Computed values

formula	space group	method	result
InCu4	No. 87	SG4	volume 13 Å³ per atom
YInSc2N4	No. 10	PBE0-1/3	calculated smallest direct gap 3.180 eV